DFT results

Mn$_{3}$Pd$_{3}$Pt$_{2}$ in No. 65 / r2SCAN meta-GGA / mean Bader basin volume (Mn) 10.7 Å³ / mean Bader basin volume (Pd) 16.0 Å³ / mean Bader basin volume (Pt) 19.2 Å³
Mn$_{2}$Pd$_{5}$In in No. 55 / r2SCAN meta-GGA / mean Bader basin volume (Mn) 11.3 Å³ / mean Bader basin volume (Pd) 17.2 Å³ / mean Bader basin volume (In) 15.2 Å³
Ge(SO$_{4}$)$_{2}$·2H$_{2}$O in No. 14 / r²SCAN+rVV10 / mean Bader basin volume (Ge) 5.8 Å³ / mean Bader basin volume (H) 1.3 Å³ / mean Bader basin volume (S) 3.5 Å³ / mean Bader basin volume (O) 14.4 Å³
HfCrIr$_{2}$ in No. 123 / r2SCAN meta-GGA / mean Bader basin volume (Hf) 11.6 Å³ / mean Bader basin volume (Cr) 10.4 Å³ / mean Bader basin volume (Ir) 20.2 Å³
CeIr$_{3}$B$_{2}$ in No. 191 / r2SCAN meta-GGA / mean Bader basin volume (Ce) 17.3 Å³ / mean Bader basin volume (Ir) 16.8 Å³ / mean Bader basin volume (B) 6.9 Å³
KSbF$_{5}$ in No. 8 / r2SCAN meta-GGA / mean Bader basin volume (K) 20.5 Å³ / mean Bader basin volume (Sb) 15.3 Å³ / mean Bader basin volume (F) 17.1 Å³
CsRbRu$_{2}$S$_{4}$ in No. 8 / r²SCAN+rVV10 / mean Bader basin volume (Cs) 34.5 Å³ / mean Bader basin volume (Rb) 27.6 Å³ / mean Bader basin volume (Ru) 17.1 Å³ / mean Bader basin volume (S) 28.7 Å³
CaRhF$_{6}$ in No. 148 / r2SCAN meta-GGA / mean Bader basin volume (Ca) 12.1 Å³ / mean Bader basin volume (Rh) 10.4 Å³ / mean Bader basin volume (F) 15.6 Å³
K$_{6}$Si$_{2}$O$_{7}$ in No. 14 / r2SCAN meta-GGA / mean Bader basin volume (K) 19.7 Å³ / mean Bader basin volume (Si) 2.9 Å³ / mean Bader basin volume (O) 18.4 Å³
CaHAsO$_{4}$·2H$_{2}$O in No. 9 / r²SCAN+rVV10 / mean Bader basin volume (Ca) 11.7 Å³ / mean Bader basin volume (H) 1.7 Å³ / mean Bader basin volume (As) 7.7 Å³ / mean Bader basin volume (O) 16.4 Å³
Cs$_{2}$KIrI$_{6}$ in No. 225 / r²SCAN+rVV10 / mean Bader basin volume (Cs) 42.9 Å³ / mean Bader basin volume (K) 20.1 Å³ / mean Bader basin volume (Ir) 18.2 Å³ / mean Bader basin volume (I) 49.2 Å³
Sr$_{3}$Zn$_{2}$In$_{2}$Ge$_{4}$ in No. 164 / r2SCAN meta-GGA / mean Bader basin volume (Sr) 20.1 Å³ / mean Bader basin volume (Zn) 21.2 Å³ / mean Bader basin volume (In) 24.5 Å³ / mean Bader basin volume (Ge) 32.0 Å³
Ca$_{2}$CdSb$_{2}$ in No. 62 / r²SCAN+rVV10 / mean Bader basin volume (Ca) 15.4 Å³ / mean Bader basin volume (Cd) 24.3 Å³ / mean Bader basin volume (Sb) 45.7 Å³
LaIrGa in Pnma / r2SCAN meta-GGA / mean Bader basin volume (La) 20.7 Å³ / mean Bader basin volume (Ir) 25.9 Å³ / mean Bader basin volume (Ga) 16.0 Å³
V$_{4}$AlC$_{2}$As in No. 187 / r2SCAN meta-GGA / mean Bader basin volume (V) 9.5 Å³ / mean Bader basin volume (Al) 17.5 Å³ / mean Bader basin volume (C) 10.9 Å³ / mean Bader basin volume (As) 17.5 Å³
Nb$_{2}$IrSi$_{2}$ in No. 127 / r2SCAN meta-GGA / mean Bader basin volume (Nb) 14.1 Å³ / mean Bader basin volume (Ir) 22.1 Å³ / mean Bader basin volume (Si) 12.6 Å³
Hf$_{2}$Ti$_{4}$N$_{3}$S$_{3}$ in No. 15 / r2SCAN meta-GGA / mean Bader basin volume (Hf) 11.6 Å³ / mean Bader basin volume (Ti) 9.3 Å³ / mean Bader basin volume (N) 12.1 Å³ / mean Bader basin volume (S) 19.8 Å³
Co<sub>3</sub>NdP<sub>2</sub> in Pmmn / r2SCAN meta-GGA / mean Bader basin volume (Nd) 16.9 Å³ / mean Bader basin volume (Co) 11.4 Å³ / mean Bader basin volume (P) 15.4 Å³
Mg(ClO$_{2}$)$_{2}$·6H$_{2}$O in No. 137 / r²SCAN+rVV10 / mean Bader basin volume (Mg) 4.5 Å³ / mean Bader basin volume (H) 1.8 Å³ / mean Bader basin volume (Cl) 22.6 Å³ / mean Bader basin volume (O) 18.1 Å³
alpha-MgH$_{2}$ in No. 136 / r2SCAN meta-GGA / mean Bader basin volume (Mg) 5.8 Å³ / mean Bader basin volume (H) 12.2 Å³
Rh3Ir3Pt in R-3 / r2SCAN meta-GGA / mean Bader basin volume (Rh) 13.3 Å³ / mean Bader basin volume (Ir) 14.6 Å³ / mean Bader basin volume (Pt) 15.1 Å³
Ni$_{5}$GeAs$_{2}$ in No. 71 / r2SCAN meta-GGA / mean Bader basin volume (Ni) 10.9 Å³ / mean Bader basin volume (Ge) 14.7 Å³ / mean Bader basin volume (As) 15.8 Å³
Br<sub>6</sub>CeCsHg in P312 / r²SCAN+rVV10 / mean Bader basin volume (Cs) 40.4 Å³ / mean Bader basin volume (Ce) 21.1 Å³ / mean Bader basin volume (Hg) 21.3 Å³ / mean Bader basin volume (Br) 42.1 Å³
SrNi$_{2}$In in No. 51 / r2SCAN meta-GGA / mean Bader basin volume (Sr) 19.1 Å³ / mean Bader basin volume (Ni) 15.4 Å³ / mean Bader basin volume (In) 29.8 Å³